DFT results

## Mo2CoIr2Si4 (Imm2)
DFT-PBEsol results
V/N: 15.2 Å^3/atom

## FeCo3Ga4 (P4/mmm, No. 123)
DFT-PBEsol results
V/N: 11.5 Å^3/atom

## BaMg3 (Fm-3m)
DFT-PBEsol results
V/N: 29.2 Å^3/atom

## Zn3TlInSe6 (R3, No. 146)
DFT-PBEsol results
V/N: 25.1 Å^3/atom

## Ti2CrCo (P4/mmm, No. 123)
DFT-PBEsol results
V/N: 12.9 Å^3/atom

## MgBiO3 (R-3)
hybrid DFT (HSE06) results
V/N: 13.3 Å^3/atom

## Pt2Cu (Cmcm)
r2SCAN+SOC results
V/N: 14.1 Å^3/atom

## Sc2ZrO (Cmmm)
MACE-MPA-0 (machine-learned potential) results
V/N: 17.5 Å^3/atom

## Zr2Ti3Ge4 (P2_1/c, No. 14)
DFT-PBEsol results
V/N: 16.7 Å^3/atom

## SrCaCu2Cl8 (I422, No. 97)
DFT-PBEsol results
V/N: 23.1 Å^3/atom

## CuAsO2 (C2)
MACE-MPA-0 (machine-learned potential) results
V/N: 16.0 Å^3/atom

## AlGa3P2As2 (I4/mmm)
DFT-PBEsol results
V/N: 17.5 Å^3/atom